According to PET-OMAD-S (machine-learned potential), a neutral S vacancy in Zr3N2S (space group P63/mmc) (48-atom cell, from the pure elements) has a formation enthalpy of 3.41 eV.